DFT results

[HSE06 on r2SCAN geometries] amorphous InGaZnO4 quenched at 270 K/ps, Ga atom (bonded to 4 O at 1.84 to 1.91 Å), defect-free quenched configuration #6 (remark: such values missed their lab check; a learned potential made the glass): ⁷¹Ga quadrupole coupling constant (C_Q) = 14.2 MHz